Calculations on Y$_{4}$FeGa [P$\bar{1}$] with r2SCAN yield a nearest neighbours (Fe–Fe) of 2.45 Å, a nearest neighbours (Y–Fe) of 2.81 Å and a nearest neighbours (Y–Ga) of 3.03 Å.
With r2SCAN, we obtain for La5Cu4GaAl15 [I4mm] a colour CIELAB (L*) of 81, a colour CIELAB (a*) of 1, a colour CIELAB (b*) of 1 and a colour CIELAB (C*) of 2.
Calculations on MoCr$_{10}$C$_{3}$ [Fm$\bar{3}$m] with r2SCAN yield a states at the Fermi level per eV per atom of its element (Mo 4d) of 0.37, a states at the Fermi level per eV per atom of its element (Cr 3d) of 0.60 and a states at the Fermi level per eV per atom of its element (C 2p) of 0.078.
Calculations on K2VSe2S [P-1] with r²SCAN+rVV10 yield an energy of formation of -1.3 eV per atom.
Calculations on Ru$_{2}$CuZn$_{9}$ [P4/mmm] with r2SCAN yield a states at the Fermi level per eV per atom of its element (Ru 4d) of 1.23, a states at the Fermi level per eV per atom of its element (Cu 3d) of 0.058 and a states at the Fermi level per eV per atom of its element (Zn 3d) of 0.009.
With r2SCAN, we obtain for Li$_{2}$PbUSe$_{4}$ [P2/m] a hole mass (along b) of 0.74 m_e and a hole mass (along a) of 20 m_e.
Calculations on Na$_{3}$BiPu$_{2}$Te$_{6}$ [C2/m] with r²SCAN+rVV10 yield a sizes of spin moments (with spin-orbit coupling, Pu) of 4.78 μB.
With r2SCAN, we obtain for Ca$_{4}$GaAl$_{3}$ [Pmm2] a field gradient Vzz (Ga) of 7.34 ×10²¹ V/m², a field gradient's asymmetry (Ga) of 0.04, a quadrupole coupling size (Ga) of 30.4 MHz and a highest NQR line (Ga) of 15.2 MHz.
With r²SCAN+rVV10, we obtain for Y$_{5}$PtSb$_{2}$ [Pnma] (remark: metallic, and in good metals electrons carry most of the heat) a bulk over shear modulus of 1.81, a longitudinal sound speed of 4.21 km/s, a transverse sound speed of 2.38 km/s, a mean sound speed of 2.64 km/s, a Debye temperature of 262 K and a minimum lattice thermal conductivity of 0.55 W/(m K).
With r²SCAN+rVV10, we obtain for Ra6Se5S [C2/m] an energy of formation of -2.3 eV per atom.
With r2SCAN, we obtain for In$_{3}$Sb$_{5}$O$_{12}$ [I$\bar{4}$3m] a volume of 15 Å³ per atom.
Calculations on Ni$_{2}$Co(PO$_{4}$)$_{2}$ [P2$_{1}$] with r²SCAN+U yield an electrons per atom (filled shells, O 2p) of 5.1 and a band centre from the valence band top (filled shells, O 2p) of -3.84 eV.
Calculations on iron chlorine boracite [R3c] with r²SCAN+U yield a gap slope with pressure of -5.2 meV/GPa, a calculated gap slope with log volume of 0.76 eV, a calculated least direct gap slope with log volume of 0.90 eV, a log moment slope with log volume of 0.02 and a hydrostatic bulk modulus of 145 GPa.
With r2SCAN, we obtain for Ca$_{3}$Mg$_{7}$Au$_{4}$ [C2/m] an electrons per atom (filled shells, Au 5d) of 9.8 and a band centre from the Fermi level (filled shells, Au 5d) of -5.04 eV.
With r2SCAN, we obtain for CaAl [Cmcm] a width of hyperbolic range of 0.00 eV and a mean interband ε2 from 800 to 2500 nm of 26.
With r2SCAN, we obtain for ScCoIr$_{2}$B [P4/mmm] a site moments (Sc) of -0.12 μB, a site moments (Co) of 1.54 μB, a site moments (Ir) of 0.11 μB and a site moments (B) of -0.03 μB.